Calculated properties

## Sr3Fe2O5 (Immm), (010) surface, 5.7 Å film
DFT-r2SCAN results
magnetic moment: 0.73 μ_B/atom

## B1 MnO(001) surface, 13.0-Å-thick slab
vdW-DF-C09 results
remark: not the ground state
magnetic moment: 2.31 μ_B/atom

## Cl6MnSn (R3)
rev-vdW-DF2 results
magnetic moment: 0.62 μ_B/atom

## Sc2V(11-20) surface (P-6m2), 9.4-Å-thick slab
DFT-PBE results
magnetic moment: 0.57 μ_B/atom

## MoNiSi (F-43m)
DFT-PBE results
magnetic moment: 0.53 μ_B/atom

## NbO4V(100) surface (I-4m2), 7.7-Å-thick slab
DFT-PBEsol results
magnetic moment: 0.32 μ_B/atom

## FeNi(100) surface (C2/m), 4.1-Å-thick slab
DFT-PBE results
magnetic moment: 1.74 μ_B/atom

## Ni3S2, thin film exposing the (10-11) face, ca. 8 Å thick, outermost nickel exchanged for chromium
DFT (LDA) results
magnetic moment: 0.60 μ_B/atom

## FeMnNiPd(110) surface (P4mm), 3.8-Å-thick slab
DFT-PBEsol results
magnetic moment: 2.03 μ_B/atom

## Co3Fe, thin film exposing the (001) face, roughly 8 Å in thickness, a {111} face of the cubic parent, outermost iron substituted with aluminum
DFT-PBEsol results
magnetic moment: 1.00 μ_B/atom

## LiNiO2 (C2/m)
DFT-PBE results
magnetic moment: 0.25 μ_B/atom

## Fe2NiPt(110) surface (Pmmm), 4.2-Å-thick slab
DFT-PBEsol results
magnetic moment: 1.78 μ_B/atom

## Fe3Ni2, thin film exposing the (0001) face, roughly 8 Å in thickness, a {111} face of the cubic parent, outermost iron substituted with molybdenum
DFT-PBEsol results
remark: doubtful
magnetic moment: 0.80 μ_B/atom

## AlB2Mn2 MAB phase (Cmmm)
DFT-PBEsol results
magnetic moment: 0.13 μ_B/atom

## CrGeTe3, 2D slab
PW91 results
magnetic moment: 0.60 μ_B/atom

## B19 AuTi(110) surface, 7.3-Å-thick slab
DFT-r2SCAN results
magnetic moment: 0.54 μ_B/atom

## Fe2PdPt (Pmmm)
DFT-PBE results
magnetic moment: 1.62 μ_B/atom

## MoSe3Y (P3m1), 2D slab, 2-layer slab
PBE+D3(BJ) results
magnetic moment: 0.24 μ_B/atom

## AuCuFe2Bi2 (P-4m2), (001) surface, 15.2 Å film
DFT-PBE results
magnetic moment: 0.87 μ_B/atom

## CrTaO4 (Cmmm), (100) surface, 13.0 Å film
optB88-vdW results
magnetic moment: 0.48 μ_B/atom

## CoFeReTi (P4mm)
DFT (LDA) results
remark: doubtful
magnetic moment: 0.47 μ_B/atom

## L12 Fe3Ge
DFT-PBEsol results
magnetic moment: 1.58 μ_B/atom
experiment: saturation moment per atom 1.65 μB (cubic)

## AsFe2I (P4mm), 2D slab, 4-layer slab
rev-vdW-DF2 results
magnetic moment: 1.15 μ_B/atom

## FeNiB2, (010) film, about 7 Å thick (on the ordered crystal's own axes), with Co for the outermost Fe
DFT-PBEsol results
magnetic moment: 0.16 μ_B/atom

## MnSe, thin film exposing the (001) face, ca. 8 Å thick, outermost manganese exchanged for zinc
DFT-PBEsol results
magnetic moment: 0.73 μ_B/atom

## AlCo2Fe3(110) surface (P4/mmm), 3.9-Å-thick slab
DFT-PBE results
magnetic moment: 1.89 μ_B/atom

## NiPd(10-10) surface (R-3m), 6.1-Å-thick slab
DFT-PBEsol results
magnetic moment: 0.55 μ_B/atom

## CoNiRu2 (Pmmm)
DFT-r2SCAN results
remark: doubtful
magnetic moment: 0.51 μ_B/atom

## Co2Fe2NiPt(110) surface (P4/mmm), 4.1-Å-thick slab
DFT-PBE results
magnetic moment: 1.83 μ_B/atom

## CdI2-type FeI2, 2D slab, 4-layer slab
rev-vdW-DF2 results
magnetic moment: 1.33 μ_B/atom

## Ni (Fm-3m), (001) surface, 6.9 Å film
DFT-PBE results
magnetic moment: 0.66 μ_B/atom

## beta-BFe(001) surface (Pnma), 8.0-Å-thick slab
DFT-PBEsol results
magnetic moment: 0.85 μ_B/atom